First-principles data

Compound	Space group	Case	Theory	Remark	Result
MoTa2Ba3O9	P-3m1, no. 164	-	r²SCAN+U	-	√⟨u_c²⟩ of Ba at 298 K 0.076 Å; root-mean-square displacement of barium perpendicular to the c axis at 298 K 0.076 Å; √⟨u_c²⟩ of Ta at 298 K 0.051 Å; root-mean-square displacement of tantalum perpendicular to the c axis at 298 K 0.052 Å; √⟨u_c²⟩ of Mo at 298 K 0.051 Å; root-mean-square displacement of molybdenum perpendicular to the c axis at 298 K 0.051 Å
Nb3Te2	I4/mmm, no. 139	-	PBEsol + SOC	-	superconducting gap Δ 0.069 meV; superconducting London penetration depth 57 nm; coherence length in the superconducting state 1100 nm; γ (with electron-phonon mass enhancement) 8.5 mJ/(K² mol of formula units); Fermi-level density of states g(EF) summed over spin 0.51 per eV per atom; ħω_p 4.1 eV
Sr2ZnMoO6	I4/m	holes	HSE06 + SOC	-	peak thermoelectric power factor per relaxation time at 300 K 49 ×10¹⁰ W/(m K² s); peak thermoelectric power factor per relaxation time at 600 K 82 ×10¹⁰ W/(m K² s); peak thermoelectric power factor per relaxation time at 900 K 93 ×10¹⁰ W/(m K² s)
K3Sb2N2O6F7	C2/m, no. 12	holes	HSE06 + SOC	The holes are so heavy that they may hop rather than move in bands, which the calculation assumes	S (600 K, doping 1e+18 cm⁻³) 764 μV K⁻¹; S (600 K, doping 1e+19 cm⁻³) 566 μV K⁻¹; S (600 K, doping 1e+20 cm⁻³) 367 μV K⁻¹; S (600 K, doping 1e+21 cm⁻³) 164 μV K⁻¹
PbRb4O4	P-1, no. 2	temp. 300 K	DFT (r2SCAN)	-	frequency below which phonons contribute 50% of κL in 100 nm grains 29 1/cm; frequency below which phonons contribute 90% of κL in 100 nm grains 95 1/cm
CuVO(SeO3)2	P21/c	-	r²SCAN+rVV10	-	specific heat cv at 298 K 0.532 J/g·K
ScSb3S6	P2_1/m, no. 11	-	HSE06 + SOC	-	Seebeck coefficient S (undoped, DOS scattering, 900 K) -322 μV K⁻¹
Bi2Sr5O2	P4/mmm, no. 123	holes	HSE06 + SOC	-	largest ratio of power factor to scattering time at 300 K with a thermopower of at least 100 μV/K in magnitude 2.2 ×10¹⁰ W/(m K² s)
LiLa(CN2)2	P21/m	-	DFT (r2SCAN)	-	static dielectric constant ε0 11.1
FeLaSi	P4/nmm, no. 129	-	DFT (r2SCAN)	-	mean force-constant self-term for La 86 N/m; mean force-constant self-term for Fe 115 N/m; mean force-constant self-term for Si 128 N/m
chalcopyrite copper thiogallate	I-42d, no. 122	S 2p core level, reference: 2H-TaS2, in space group 194	DFT (r2SCAN)	-	core-electron binding energy (CEBE) measured from the VB top 162.39 eV; binding energy shift ΔEB 1.58 eV; initial-state core-level shift 1.01 eV; core-hole screening contribution to the binding energy shift 0.58 eV
bismuthyl iodate (BiO(IO3))	Pca2_1, no. 29	-	r²SCAN+rVV10 and r²SCAN	-	longitudinal e_max 2.65 C/m2; highest longitudinal piezoelectric charge constant d 21.3 pC/N; largest shear piezoelectric modulus d 33.2 pC/N; magnitude of dh 23.3 pC/N; piezoelectric voltage constant g33 maximized over crystal orientation 60.2 mV m/N; maximum k_t² 14.1 %